DFT results

With hybrid DFT (HSE06), we obtain for As on Si's site next to interstitial F in α-quartz SiO2 [P3221] (charge +1, spin 1/2, about C1 symmetry, nucleus: O with 2 Si at 1.59 to 1.61 Å, 4.11 Å from the atom with the most spin) a net p spin on the atom (in its PAW sphere) of 0.010 electrons.
Calculations on the gas-phase dissociation Ir(allyl)(CO)3 → Ir(CO)3 + allyl with B2GP-PLYP-D3(BJ)//ωB97X-D3(BJ) (remark: not checked against measurements) yield a bond dissociation energy at 0 K of 3.06 eV.